Calculated properties

| crystal | symmetry | functional | reflectivity at 450 nm [%] | reflectivity at 550 nm [%] | reflectivity at 633 nm [%] | reflectivity at 650 nm [%] |
|---|---|---|---|---|---|---|
| TiCr$_2$BiO$_8$ | Cmmm, orthorhombic | r2SCAN+U | 22 | 21 | 23 | 23 |
| Au$_8$Ir | I4/mmm, tetragonal | DFT-r2SCAN | 57 | 62 | 69 | 71 |
| Al$_4$Ag$_3$Sr$_2$Si | P$\bar{4}$m2, tetragonal | DFT-r2SCAN | 50 | 57 | 58 | 57 |
| Ca2Pd4Ge3Bi | P-4m2 | DFT-r2SCAN | 35 | 66 | 68 | 69 |
| Au2AgIn | I4/mmm | DFT-r2SCAN | 69 | 73 | 76 | 77 |
| Sc$_2$Sr$_2$Ge$_2$O | I4/mmm, tetragonal | DFT-r2SCAN | 43 | 37 | 38 | 40 |
| GaZn$_2$Hf | P4/mmm, tetragonal | DFT-r2SCAN | 54 | 52 | 44 | 43 |
| PdHfSc$_2$ | P4/mmm, tetragonal | DFT-r2SCAN | 50 | 50 | 63 | 64 |
| CrFeB2 | Pmc21 | DFT-r2SCAN | 52 | 54 | 55 | 55 |
| Mn$_3$Ti$_3$GeSi$_2$ | P$\bar{6}$2m, hexagonal | DFT-r2SCAN | 48 | 49 | 59 | 59 |
| Zn$_{11}$NiSc | C2/m, monoclinic | DFT-r2SCAN | 60 | 55 | 56 | 56 |
| RhTe2 | C2/m | DFT-r2SCAN | 56 | 54 | 53 | 52 |